Calculated properties

monoclinic MgIn₂S₂Te₂ (C2, #5) by PBEsol (remark: doubtful) => total (electronic + ionic) dielectric constant 10.9
cubic NaRa₂O₆Br (Fm3̄m, #225), on the lattice of NaRa2O6I by r²SCAN (remark: doubtful) => total (electronic + ionic) dielectric constant 14.0
tetragonal BeAg₂I₄ (I4̄2m, #121) by PBEsol => total (electronic + ionic) dielectric constant 6.4
orthorhombic Li₂AgAuTiS₄ (I222, #23) by PBEsol => total (electronic + ionic) dielectric constant 9.0
tetragonal SrGeN₂ (I4̄2d, #122) by PBEsol => total (electronic + ionic) dielectric constant 15.1
monoclinic LiSbO₂ (C2/c, #15) by r²SCAN+D4 => total (electronic + ionic) dielectric constant 8.9
hexagonal LaCO₃F (P6̄2m, #189), +2.4% shear strain between [0001] and [11-20] by r²SCAN => total (electronic + ionic) dielectric constant 13.0
rhombohedral KAcSeTe (R3m, #160) by PBEsol => total (electronic + ionic) dielectric constant 12.2
monoclinic Li₂LaScTe₄ (P2/m, #10) by r²SCAN (remark: doubtful) => total (electronic + ionic) dielectric constant 31.3
monoclinic AgSbO₂ (C2/c, #15), on the lattice of NaSbO2 by r²SCAN => total (electronic + ionic) dielectric constant 21.2
tetragonal BeZnSi₂P₄ (I4̄, #82) by PBEsol (remark: doubtful) => total (electronic + ionic) dielectric constant 11.7
cubic LiNbOsPb (F4̄3m, #216) by r²SCAN => total (electronic + ionic) dielectric constant 47.1
tetragonal RbTl₂NbSe₄ (I4̄2m, #121) by r²SCAN => total (electronic + ionic) dielectric constant 15.0
Li2AgIrCl6 (P-3m1) by PBEsol => total (electronic + ionic) dielectric constant 5.9
tetragonal Cs₂SeI₄ (I4/mmm, #139), -1.5% biaxial strain in the (001) plane by PBEsol => total (electronic + ionic) dielectric constant 7.5
RbNaZnS2 (C2/c) by r²SCAN => total (electronic + ionic) dielectric constant 9.4
Cs2RbAlF6 (R-3), on the lattice of Cs2RbRhF6 by PBEsol => total (electronic + ionic) dielectric constant 12.2
tetragonal K₂AlH₅ (P4/mmm, #123) by PBEsol => total (electronic + ionic) dielectric constant 6.9
tetragonal KAgGa₂S₄ (I4̄2m, #121) by PBEsol (remark: doubtful) => total (electronic + ionic) dielectric constant 9.1
tetragonal GaAl₃P₂Sb₂ (P4̄m2, #115) by PBEsol (remark: doubtful) => total (electronic + ionic) dielectric constant 13.4
cubic PbTiF₆ (Fm3̄m, #225) by PBEsol (remark: doubtful: two programs disagree under PBEsol) => total (electronic + ionic) dielectric constant 13.4
CsBeSb (P-6m2) by PBEsol (remark: doubtful) => total (electronic + ionic) dielectric constant 11.0
cubic Ca₂AlVO₆ (Fm3̄m, #225) by N12 (remark: doubtful) => total (electronic + ionic) dielectric constant 73.2
Sr3CaS4 (Pm-3m) by PBEsol => total (electronic + ionic) dielectric constant 12.9
BSiPN4 (R3) by r²SCAN => total (electronic + ionic) dielectric constant 6.4
monoclinic Sr₃La₃P₃TeSe₂ (Cm, #8) by r²SCAN => total (electronic + ionic) dielectric constant 18.2
tetragonal BaCa₃Se₄ (P4/mmm, #123) by r²SCAN => total (electronic + ionic) dielectric constant 14.7
monoclinic La₂SeSPo (Cm, #8) by r²SCAN => total (electronic + ionic) dielectric constant 16.3
wurtzite BP, -3.6% uniaxial strain along [0001] by SOGGA11 => total (electronic + ionic) dielectric constant 9.6 [expt.: unstrained BP (zincblende, F-43m): static permittivity = 11 (300 K)]
hexagonal KC (P6̄2m, #189) by r²SCAN => total (electronic + ionic) dielectric constant 7.5
monoclinic Mg₂SnPbS₂Se₂ (Cm, #8), +2% uniaxial strain along [001], other dimensions held by PBEsol (remark: doubtful) => total (electronic + ionic) dielectric constant 52.7
orthorhombic BaTlSb (Cmc2₁, #36) by r²SCAN => total (electronic + ionic) dielectric constant 16.6